Computed values

HSE06 gives RbKZnO₂ (I4mm, no. 107) a calculated band-gap energy of 3.40 eV.
GGA-PBEsol predicts that Rb₂CP₂ (C2/m, no. 12) has a mean electronic dielectric constant ε∞ of 3.999, a long-wavelength index of refraction (isotropic average) of 2.000 and a lowest zone-centre optic mode frequency (negative when imaginary) of 12.02 1/cm.
r2SCAN+D3(BJ)-ATM predicts that Y₂VAsO₈ (I4̄m2, no. 119) has a hole conductivity effective mass (directional harmonic mean) of 3.808 m₀.
HSE06 predicts that RhAg₄ (I4/m, no. 87) (+2.4% uniaxial strain along [001]) (remark: without LO-TO splitting) has an ω_max(Γ) of 167 1/cm.
HSE06 gives ScPd₂In₂ (P3̄m1, no. 164) a stiffness matrix element C33 of 217.9 GPa, a stiffness matrix element C44 of 33.73 GPa, a ν (Hill average) of 0.326, a longitudinal acoustic velocity (polycrystalline average) of 4.425 km/s, an isotropic aggregate VS of 2.246 km/s and a θD from elastic constants of 276.2 K.
BEEF-vdW gives Ti3Zn6SiGe2 (C2/m) a cell volume per atom of 15.1 A^3/atom.
HSE06+D3(BJ) gives beta-V₂O₅ (+2.4% biaxial strain in the (001) plane) a calculated band-gap energy of 2.96 eV. In the lab, unstrained V2O5 (Pmmn) shows a band gap of 2.2 eV (indirect).
BEEF-vdW predicts that Ga3AsBi2 (I-4m2) (on the lattice of Ga3AsSb2) has a density of electronic states g(E) within roughly 0.2 eV on either side of the Fermi level of 0.079 states/eV per atom.
HSE06 gives body-centered cubic Na (-1.5% biaxial strain in the (111) plane) a density of electronic states g(E) within roughly 0.2 eV on either side of the Fermi level of 0.401 states/eV per atom and a Fermi-surface average of vF of 12.25 10⁵ m/s.
GGA-PBEsol predicts that HfTeH₂ (R3m, no. 160) (remark: without LO-TO splitting) has an ω_max(Γ) of 1296 1/cm.
r²SCAN predicts that RuB (P-6m2) has a stiffness matrix element C13 of 166.9 GPa, a stiffness matrix element C33 of 761.6 GPa, a stiffness matrix element C44 of 170.0 GPa, a ν (Hill average) of 0.252, a longitudinal acoustic velocity (polycrystalline average) of 7.949 km/s and an isotropic aggregate VS of 4.579 km/s.
HSE03 predicts that In₃GaNP₂As (Pm, no. 6) has a calculated band-gap energy of 0.00 eV.